Computed values

Ge3 S1 Se1 Te1 (space group P3m1, No. 156), in the Sn3SSeTe lattice by r²SCAN -> average nearest-neighbor distance ⟨d_NN⟩ 2.755 Å, mean distance between the germanium site and the 6 closest atoms 3.092 Å
As1 Ga3 P2 (space group P-4m2, No. 115), uniaxial [100] strain of +2.25%, laterally clamped by PBEsol -> average nearest-neighbor distance ⟨d_NN⟩ 2.392 Å, minimum first-shell distance around Ga 2.374 Å, maximum first-shell Ga–neighbour separation r_max 2.453 Å
Ag2ZnC4N4S4 (space group C2/c), +1.5% uniaxial strain along [100], other dimensions held by PBEsol -> average nearest-neighbor distance ⟨d_NN⟩ 1.528 Å, minimum first-shell distance around C 1.176 Å, maximum first-shell C–neighbour separation r_max 1.178 Å
Al1 B1 C1 Se1 (space group P3m1, No. 156), in the AlBCS lattice by rVV10 -> average nearest-neighbor distance ⟨d_NN⟩ 2.072 Å, mean distance between the selenium site and the 3 closest atoms 2.584 Å
tungsten disulfide, 2D sheet by PBEsol -> average nearest-neighbor distance ⟨d_NN⟩ 2.400 Å, separation of the outermost nuclei along the surface normal 3.137 Å, cell parameter a 3.146 Å, mean distance between the tungsten site and the 6 closest atoms 2.400 Å
Hf2 O8 Ti1 V1 (space group P2, No. 3), in the TiHf2NbO8 lattice by PBEsol -> average nearest-neighbor distance ⟨d_NN⟩ 1.971 Å, mean distance between the vanadium site and the 6 closest atoms 1.969 Å
alpha-NaS (space group P-62m), +3% uniaxial strain along [11-20], other dimensions held by PBEsol -> average nearest-neighbor distance ⟨d_NN⟩ 2.514 Å, minimum first-shell distance around Na 2.851 Å, maximum first-shell Na–neighbour separation r_max 2.963 Å
O4 Ru1 W1 (space group Cmmm, No. 65), (001) plane strained biaxially by +2.4%, remaining dimensions unchanged by PBE -> average nearest-neighbor distance ⟨d_NN⟩ 2.007 Å, minimum first-shell distance around Ru 2.076 Å, maximum first-shell Ru–neighbour separation r_max 2.087 Å
Al1 Hf1 N2 Y1 Zr3 (space group P3m1, No. 156), in the ScHfZr3AlN2 lattice by PBEsol -> average nearest-neighbor distance ⟨d_NN⟩ 2.439 Å, mean distance between the yttrium site and the 12 closest atoms 3.276 Å
VSSe (space group P3m1), on the lattice of MoSSe by PBE+D3(BJ) -> average nearest-neighbor distance ⟨d_NN⟩ 2.402 Å, mean distance between the vanadium site and the 6 closest atoms 2.415 Å
Te (space group Pm-3m), +3% shear strain between [110] and [001] by PBEsol -> average nearest-neighbor distance ⟨d_NN⟩ 3.152 Å, minimum first-shell distance around Te 3.152 Å, maximum first-shell Te–neighbour separation r_max 3.152 Å
O4 Sn1 V1 (space group Cmmm, No. 65), +2.4% shear, axes [100] and [001] by PBEsol -> average nearest-neighbor distance ⟨d_NN⟩ 1.940 Å, minimum first-shell distance around Sn 2.045 Å, maximum first-shell Sn–neighbour separation r_max 2.077 Å
ordered Na0.5Li0.5H (space group P4/mmm, No. 123), (001) plane strained biaxially by +2%, remaining dimensions unchanged by PBEsol -> average nearest-neighbor distance ⟨d_NN⟩ 2.225 Å, minimum first-shell distance around H 2.225 Å, maximum first-shell H–neighbour separation r_max 2.277 Å
antifluorite sodium oxide, +1.5% shear, axes [001] and [110] by PBEsol -> average nearest-neighbor distance ⟨d_NN⟩ 2.380 Å, minimum first-shell distance around O 2.380 Å, maximum first-shell O–neighbour separation r_max 2.409 Å
ordered In0.2Ga0.8N (space group R3m, No. 160), +1.5% shear, axes [11-20] and [1-100] by PBE -> average nearest-neighbor distance ⟨d_NN⟩ 1.977 Å, minimum first-shell distance around Ga 1.940 Å, maximum first-shell Ga–neighbour separation r_max 2.009 Å
Hf4 N7 Ti3 (space group R-3m, No. 166), uniaxial [0001] strain of +4.5%, laterally clamped by r²SCAN -> average nearest-neighbor distance ⟨d_NN⟩ 2.227 Å, minimum first-shell distance around Hf 2.248 Å, maximum first-shell Hf–neighbour separation r_max 2.286 Å
Mg2Zn3S4Se (space group R3m), +4.5% biaxial strain in the (0001) plane, other dimensions held by PBEsol -> average nearest-neighbor distance ⟨d_NN⟩ 2.408 Å, minimum first-shell distance around Mg 2.481 Å, maximum first-shell Mg–neighbour separation r_max 2.641 Å
BaPd2CTe (space group P4mm), on the lattice of BaPd2CSe by PBEsol -> average nearest-neighbor distance ⟨d_NN⟩ 2.468 Å, mean distance between the tellurium site and the 5 closest atoms 2.768 Å
Mo1 S3 Se1 W1, 2D sheet by PBEsol -> average nearest-neighbor distance ⟨d_NN⟩ 2.414 Å, separation of the outermost nuclei along the surface normal 3.282 Å, cell parameter a 3.174 Å, lattice parameter b 5.495 Å, mean distance between the molybdenum site and the 6 closest atoms 2.435 Å
MoW2O9 (space group Cmmm), +3% uniaxial strain along [001], other dimensions held by r²SCAN -> average nearest-neighbor distance ⟨d_NN⟩ 1.913 Å, minimum first-shell distance around Mo 1.897 Å, maximum first-shell Mo–neighbour separation r_max 1.954 Å
Bi4 Cu1 Sn1 Te8, 2D sheet by r²SCAN -> average nearest-neighbor distance ⟨d_NN⟩ 2.956 Å, separation of the outermost nuclei along the surface normal 11.47 Å, cell parameter a 4.348 Å, lattice parameter b 7.571 Å, mean distance between the copper site and the 3 closest atoms 2.512 Å
α-tungsten diphosphide, +2.25% shear, axes [010] and [001] by PBEsol -> average nearest-neighbor distance ⟨d_NN⟩ 2.378 Å, minimum first-shell distance around P 2.188 Å, maximum first-shell P–neighbour separation r_max 2.777 Å
Cd1 Hg2 Se2 Te1 (space group Imm2, No. 44), in the CdPb2Se2Te lattice by PBEsol -> average nearest-neighbor distance ⟨d_NN⟩ 2.893 Å, mean distance between the mercury site and the 6 closest atoms 3.058 Å
Ni2 O4 Pd1 Pt1 (space group C2/m, No. 12), (100) plane strained biaxially by +2.4%, remaining dimensions unchanged by LDA -> average nearest-neighbor distance ⟨d_NN⟩ 1.939 Å, minimum first-shell distance around Pd 1.984 Å, maximum first-shell Pd–neighbour separation r_max 1.984 Å